Computed values

We ran r2SCAN on the point defect Ba_Si in sinoite (Si2ON2) (remark: this charge state isn't settled) and found that its net atomic charge of Ba from Bader analysis, defect charge state +3 is 1.57 e, its net atomic charge of Ba from Bader analysis, defect charge state +2 is 1.55 e and its net atomic charge of Ba from Bader analysis, defect charge state +1 is 1.52 e.